DFT results

ordered PbS0.5Se0.5 (R-3m, #166), biaxial ε_∥ = +1.5%, (0001) plane / DFT-PBE / mean atomic volume 28.9 A^3/atom